First-principles data

Compound & Symmetry & System & Functional & Result & measured \\
\hline
MnFeCo2Ge2 & Pmc2_1, #26 & 1 + 1 superlattice & r²SCAN & magnetization M 1.21 Bohr magnetons per atom & - \\
HfZrAl & Amm2, #38 & 1 + 1 superlattice & GGA-PBEsol & average volume per atom 19.7 A^3/atom & - \\
K2AgF5 & P4/mmm, #123 & - & r²SCAN & average volume per atom 17.8 A^3/atom & - \\
V2B3 & Cmcm, #63 & - & SOGGA & N(E) within ~0.4 eV of EF 0.383 states/eV per atom & - \\
ordered Zr0.5Ti0.5Mn2 & F-43m, #216 & - & GGA-PBEsol & magnetization M 0.40 Bohr magnetons per atom & - \\
β-cristobalite-type GeO2 & I-42d, #122 & - & HSE & theoretical E_gap 5.86 eV & GeO2 (rutile, P42/mnm): optical gap 5.35 eV (direct-allowed transition) \\
Sc3Cu2 & P-3m1, #164 & - & r2SCAN+SOC & N(E) within ~0.4 eV of EF 0.837 states/eV per atom & - \\
Co2AsTe2 & - & ultrathin sheet, two layers, parallel, Te over Co & r2SCAN+D3(BJ) & N(E) within ~0.2 eV of EF 0.458 states/eV per atom; adhesion energy between the two layers 0.452 J/m^2 & - \\
LaScZr2P4 & P2/m, #10 & 1 + 1 superlattice & HSE & theoretical E_gap 0.00 eV & - \\
NbCo4Cu & F-43m, #216 & - & GGA-PBEsol & theoretical E_gap 0.00 eV & - \\
Hf2CTe & R3m, #160 & - & MACE-MPA-0 (machine-learned potential) & bulk modulus B0 155 GPa & - \\
ZrRu2SiGe & P4/mmm & 1 + 1 superlattice & HSE & enthalpy of formation -0.79 eV/atom & - \\